Computed values

When trigonal Ti3C2N [P-3m1, no. 164] (+1.6% uniaxial strain along [1-100]) is calculated with SevenNet-l3i5 (machine-learned potential) (remark: without LO-TO splitting), the ω_max(Γ) is 659 cm⁻¹.
We ran PET-OMAD-S (machine-learned potential) on CuHf2Sb3 [P-4m2] (remark: without LO-TO splitting) and found that its ω_max(Γ) is 168 cm⁻¹.
We ran GGA-PBEsol on rhombohedral Sr2RuGa [R3m, no. 160] (-1.5% biaxial strain in the (0001) plane) (remark: without LO-TO splitting) and found that its ω_max(Γ) is 270 cm⁻¹.
When orthorhombic TaRuNiCu [Pmmm, no. 47] (-1.6% biaxial strain in the (001) plane) is calculated with GGA-PBEsol (remark: without LO-TO splitting), the ω_max(Γ) is 264 cm⁻¹.
We ran r2SCAN+rVV10 on TiHfSSe3 [P3m1] (remark: without LO-TO splitting) and found that its ω_max(Γ) is 323 cm⁻¹.
We ran GGA-PBEsol on cubic antiperovskite Mg3NSb (remark: without LO-TO splitting) and found that its ω_max(Γ) is 452 cm⁻¹.
We ran r²SCAN on C54-titanium disilicide (remark: without LO-TO splitting) and found that its ω_max(Γ) is 439 cm⁻¹.
We ran GGA-PBEsol on trigonal KSrTlCl6 [P312, no. 149] (remark: without LO-TO splitting) and found that its ω_max(Γ) is 236 cm⁻¹.